Calculated properties

La$_{2}$ScZnO (space group No. 123) by r2SCAN → NN Sc–O separation 2.08 Å, NN La–O separation 2.62 Å, NN La–Zn separation 3.34 Å
RhPtCuAl (space group F-43m) by r2SCAN → NN Pt–Cu separation 2.58 Å, NN Rh–Al separation 2.58 Å, NN Rh–Cu separation 2.58 Å